Computed values

Cl on O's site next to La on Zr's site in monoclinic ZrO2 (space group P21/c) (charge -1, spin 1/2, on the O site with 3 Zr at a mean 2.09 Å, about C1 symmetry) was studied in r2SCAN on HSE06 geometries, where its net spin magnetization summed over all Cl sites equals 0.01 electrons, its net spin magnetization summed over all La sites equals 0.00 electrons, its net spin magnetization summed over all O sites equals 0.28 electrons and its net spin magnetization summed over all Zr sites equals 0.70 electrons.